First-principles data

At the r2SCAN+rVV10 level, the band of the symmetric Si-H stretch of SiH2 bonded to C and Si (one mode per cell) at the reacting site after the step Si2H6(g) → Si2H5* + H* (at the two atoms of one dimer (bare Si and bare C)) on clean 2×1-reconstructed Si(001) surface (supercell cross-section 2.4 nm²) (remark: not checked against measurements; this method's intensities are noisy on Si and Ge, and weak ones by twofold or more; the product may have lower forms) shows an infrared intensity (per cell, field normal to the surface) of 17 km/mol.
According to rev-vdW-DF2, the band of the O-H stretch of hydrogen-bonded OH bonded to Si (one mode per cell) at the reacting site after the step O-H* + O-SiCl3* → (O)2SiCl2* + HCl (earlier: SiCl4 binds at O-H and loses Cl as HCl) on a-SiO₂ (4.1 OH/nm²) (supercell cross-section 1.5 nm²) (remark: not checked against measurements; one small patch, and a learned potential made the glass; the product may have lower forms) has an infrared intensity (per cell, field normal to the surface) of 5.4 km/mol.